We ran RPBE//rev-vdW-DF2 on CHCCHO adsorbed on Cu(111) (remark: the same calculation in rev-vdW-DF2 missed its lab check on binding energies) and found that its harmonic-oscillator adsorption free energy at 10 Pa, 200 °C is 0.69 eV, its harmonic-oscillator adsorption free energy at 10 Pa, 300 °C is 0.97 eV and its harmonic-oscillator adsorption free energy at 10 Pa, 400 °C is 1.25 eV.

We ran harmonic transition-state theory on rev-vdW-DF2 on *Ir(CH2CHCH2)3 → *Ir(CH2CHCH2)2(CH2CCH2) + *H over Ir(211) (remark: this method missed its lab check on barriers) and found that its log10 of the forward rate constant in s⁻¹ at 200 °C is 1.6, its log10 of the forward rate constant in s⁻¹ at 300 °C is 3.5, its log10 of the forward rate constant in s⁻¹ at 400 °C is 4.9, its log₁₀(k_−1/s⁻¹), reverse step, per site with θ = 1 for each reacting adsorbate, T = 300 °C is -5.5 and its log10 of the fraction of gas-phase collisions with the surface that lead to reaction at 300 °C is 0.0.